[DFT-r2SCAN] V11Ge8(100) surface [Pnma, #62] (remark: on (100), with the saddle 0.28 eV below the gas): barrier to splitting gaseous H2 in r2SCAN = 0 eV
[DFT-HSE06] CaTi3O7 [Pnma, #62]: theoretical band gap = 4.64 eV
[the study of a defect (r2SCAN, against HSE06's band edges, with one trapped carrier's self-interaction removed)] ZnGaPS [R3m, #160], Ge replacing P: defect's formation energy in mid-gap, under the growth that favours it = 0.55 eV
[r2SCAN+rVV10] Th4As3Se [Pmmm]: formation energy = -1.65 eV per atom
[DFT-r2SCAN] Li2CeP2 [P-3m1, #164]: formation energy = -1.15 eV per atom
[r2SCAN+rVV10] CuSbS3 [P21/c]: theoretical band gap = 1.04 eV
[DFT-r2SCAN] Cu2HfSe3 [Cc]: net magnetic moment = 0.00 μB per atom
[DFT-r2SCAN] MnCo [P4/nmm, #129]: density = 7.68 g/cm³, energy above competing phases = 63 meV/atom, cohesive energy = 4.09 eV/atom, states at Fermi level = 0.49 per eV per atom
[RPBE] Yb3PbO(100) surface [Pm-3m, #221] (remark: relaxed again to a volume 9% larger than its try's): adsorption energy of O by RPBE = -2.77 eV, adsorption energy of C by RPBE = 1.97 eV, adsorption energy of C less that of O by RPBE = 4.75 eV
[r2SCANh] AlSiCN [P3m1, #156]: theoretical least direct gap = 5.49 eV, density = 3.26 g/cm³, energy above competing phases = 38 meV/atom
[DFT-r2SCAN] Cd2TeSe(112) surface [P-4m2, #115] (remark: on (112), C next to Cd, H to Se): energy of CH4's fragments side by side in r2SCAN = 1.63 eV
[DFT-r2SCAN] MnIr3 [P6_3/mmc, #194]: root-mean-square Fermi velocity = 2.33 10⁵ m/s, plasma frequency along a = 2.74 eV, plasma frequency along b = 2.74 eV, plasma frequency along c = 3.75 eV
[the study of doping limits (r2SCAN+rVV10, against HSE06's band edges)] Cd3ZnTe4 [I-42m]: n-type doping limit below the conduction-band bottom = -0.09 eV, p-type doping limit above the valence-band top = -0.34 eV
[DFT-r2SCAN] ScPd6Cu [Fm-3m, #225]: formation energy = -0.43 eV per atom
[r2SCAN+rVV10] Ti6AlSn [P-6m2, #187]: shear modulus = 40 GPa, Young's modulus = 108 GPa
[DFT-r2SCAN] YSb3Te6 [P2_1/m, #11], neutral Sb vacancy: change of the net moment by a vacancy = 0.00 μB
[DFT-r2SCAN] Cu2CdGeTeS3(010) surface [Cm, #8] (remark: on (010), next to Cd, Cu and S): energy of H2's fragments side by side in r2SCAN = -0.03 eV
[r2SCAN, against HSE06's band edges] GaAl3N4 [Pm, #6], Co replacing Al: defect's donor level, below the conduction-band bottom = 3.80 eV, defect's acceptor level, above the valence-band top = 2.38 eV, defect's deepest level, from the nearer band edge = 2.38 eV, peak of the defect's emission = 2.01 eV, defect's classical barrier to capture = 1.89 eV
[DFT-r2SCAN] AgHg2InS4 [I-42m, #121]: formation energy = -0.39 eV per atom
[DFT-r2SCAN] BiZrO4 [P2/c, #13]: density = 7.36 g/cm³, energy above competing phases = 82 meV/atom, cohesive energy = 5.56 eV/atom
[DFT-r2SCAN] chi-WCo3: net magnetic moment = 0.00 μB per atom
[DFT-r2SCAN] Ti2Nb2C3 [R-3m], no spin: formation energy = -0.73 eV per atom
[DFT-r2SCAN] VNiSi(210) surface [Pnma, #62]: surface energy = 2.23 J/m²
[DFT-r2SCAN] Hf36Ge12N12Cl [Pm], no spin: volume = 16.2 Å³ per atom
[DFT-HSE06] InAsSe3 [Cmc2_1, #36]: theoretical band gap = 1.22 eV
[r2SCAN+rVV10] HoVO3 [Pnma, #62]: formation energy = -3.40 eV per atom
[r2SCAN+rVV10] lanthanum stannate [P2_1/m, #11]: net magnetic moment = 0.00 μB per atom
[DFT-r2SCAN] BiCu7O12 [Im-3, #204]: bulk modulus = 205 GPa
[DFT-r2SCAN] La2Ni9Sb [Cmmm, #65]: density = 8.65 g/cm³, cohesive energy = 4.66 eV/atom, states at Fermi level = 0.65 per eV per atom
[r2SCAN+U] NaCu3O2 [Ibam, #72]: volume = 12.8 Å³ per atom
[DFT-r2SCAN] double perovskite SFRO [I4/m, #87]: density = 6.98 g/cm³, energy above competing phases = -32 meV/atom, cohesive energy = 5.71 eV/atom, states at Fermi level = 0.26 per eV per atom
[DFT-r2SCAN] L12 vanadium trialuminide [Pm-3m, #221]: net magnetic moment = 0.00 μB per atom